Computed values

Calculations on MgRuAgIn (space group P-42m) with MACE-MPA-0 (machine-learned potential) yield a ΔH$_f$ of -0.07 eV atom⁻¹.

Calculations on magnesium telluride (space group F$\bar{4}$3m) with LDA yield a bulk elastic modulus of 39 GPa.

Calculations on ZrFeCo$_4$ (space group F$\bar{4}$3m) (under biaxial strain of -1.2% in the (001) plane) with PBEsol yield a density ρ of 8.785 g/cc, an average nearest-neighbour interatomic distance of 2.441 Å, a minimum first-shell distance around Co of 2.299 Å, a maximum distance from Co to its first-shell neighbors of 2.357 Å and an out-of-plane strain ε$_⊥$ for the (001) orientation of 1.264 %.

With LAK, we obtain for Ag2CO3 (space group P21/m) (+1.5% uniaxial strain along [100], other dimensions held) an electron effective mass m* of 0.66 m₀.

Calculations on RbKGe$_2$H$_6$ (space group Pm) with r2SCAN+rVV10 yield an average volume per atom of 17.2 Å3/atom.

Calculations on Pb$_3$SeO$_6$ (space group R$\bar{3}$) (lattice fixed to that of Ba$_3$SeO$_6$) with r2SCAN+rVV10 yield an electron effective mass m* of 0.47 m₀.

With optB86b-vdW, we obtain for auricupride (AuCu$_3$) (under +1.2% shear between [001] and [110]) an electronic density of states near the Fermi level (within about 0.2 eV) of 0.296 states/eV per atom and an average v$_F$ of 8.626 10⁵ m/s.

With PET-MAD-S 1.6 (machine-learned potential), we obtain for Sn$_4$CdTe$_5$ (space group P$\bar{6}$m2) (remark: without LO-TO splitting) a highest-frequency Γ mode without LO–TO splitting of 125 1/cm.